DFT results

* SiSn [P63mc, hexagonal]: DFT (PBE) (remark: doubtful: it includes the strain energy of another functional's geometry) relative energy E_rel (reference: P-3m1 structure) -89.56 meV atom⁻¹